Calculated properties

- dissociation of adsorbed MoOBr4 into adsorbed MoOBr3 and Br on Mo/Si-terminated tetragonal MoSi2(110): optB88-vdW//rev-vdW-DF2 (remark: this method puts whole depositions too far uphill) reaction energy (each species adsorbed separately) -0.68 eV